Simulation summary

1. CaRh2ZnP (P4/nmm): r²SCAN rigidity modulus 52 GPa, Young's modulus of elasticity 138 GPa
2. Cs16K2Ti4O17 (P-1): r²SCAN rigidity modulus 9 GPa, Young's modulus of elasticity 23 GPa